First-principles data

| compound | space group | case | theory | remark | principal ¹⁷O hyperfine value (smallest in size) [MHz] | principal ¹⁷O hyperfine value (middle in size) [MHz] | principal ¹⁷O hyperfine value (largest in size) [MHz] | core-polarization part of the isotropic ¹⁷O hyperfine coupling [MHz] |
|---|---|---|---|---|---|---|---|---|
| alpha-Al2O3 | R-3c | Cl on O's site next to Y on Al's site, charge 0, spin 1/2, about C1 symmetry, nucleus: O with 3 Al at 1.83 to 1.97 Å and 1 Y at 2.35 Å, 2.35 Å from the atom with the most spin | HSE06 hybrid DFT | this charge is never the stable one | -11.4 | -11.4 | -17.9 | 0.92 |
| β-Ga₂O₃ | - | lithium interstitial paired with a calcium substitutional on gallium (Liᵢ–Ca_Ga), charge +1, spin 1/2, on the Ga site with 6 O at a mean 2.00 Å, about C1 symmetry, nucleus: O with 2 Ga at 1.91 to 2.07 Å and 1 Ca at 2.31 Å, with the most spin | HSE06 hybrid DFT | - | 69.1 | 72.1 | -309 | 107 |
| bixbyite Y₂O₃ | - | missing oxygen atom paired with a fluorine substitutional on oxygen (V_O–F_O), charge 0, spin 1/2, about C1 symmetry, nucleus: O with 4 Y at 2.22 to 2.32 Å, 4.41 Å from the atom with the most spin | HSE06 hybrid DFT | - | -8.24 | -8.49 | -13.8 | 1.19 |
| ferroelectric orthorhombic HfO₂ | - | strontium substitutional on hafnium (Sr_Hf), charge -1, spin 1/2, about C1 symmetry, nucleus: O with 1 O at 2.07 Å, 2 Hf at 2.08 Å and 1 Sr at 2.33 Å, with the most spin | HSE06 hybrid DFT | this charge is never the stable one; the electron may be partly the host's own | 41.7 | 42.8 | -249 | 83.1 |
| HfZrO4 | Pc | Al on Zr's site next to N on O's site, polar orthorhombic phase, Hf and Zr in alternate (001) planes, charge +1, spin 1/2, on the O site with 1 Hf and 2 Zr at a mean 2.11 Å, about C1 symmetry, nucleus: O with 2 Hf at 2.03 to 2.13 Å and 1 Zr at 2.11 Å, 2.61 Å from the atom with the most spin | HSE06 hybrid DFT | - | -3.39 | -3.66 | -17.9 | 3.75 |
| rock-salt MgO | - | missing magnesium atom paired with a gallium substitutional on magnesium (V_Mg–Ga_Mg), charge 0, spin 1/2, about Cs symmetry, nucleus: O with 6 Mg at 2.08 to 2.15 Å, 2.95 Å from the atom with the most spin | HSE06 hybrid DFT | HSE06, which gave the structure, may spread the hole too far | 2.54 | 2.56 | -9.88 | 3.27 |
| HfSiO₄ | I4₁/amd | yttrium substitutional on hafnium paired with silicon on the hafnium site (Y_Hf–Si_Hf), charge -2, spin 1/2, about C1 symmetry, nucleus: O with 2 Si at 1.65 to 1.74 Å and 1 Y at 2.32 Å, 1.74 Å from the atom with the most spin | HSE06 hybrid DFT | - | -21.5 | -21.7 | -44.4 | 5.46 |
| monoclinic ZrO₂ | - | nitrogen substitutional on oxygen paired with a nitrogen substitutional on oxygen (N_O–N_O), charge -1, spin 1/2, on the O site with 4 Zr at a mean 2.21 Å and the O site with 4 Zr at a mean 2.21 Å, about Ci symmetry, nucleus: O with 4 Zr at 2.15 to 2.30 Å, 2.79 Å from the atom with the most spin, mean of 2 alike | HSE06 hybrid DFT | this charge is never the stable one | -1.00 | -1.04 | -8.16 | 1.76 |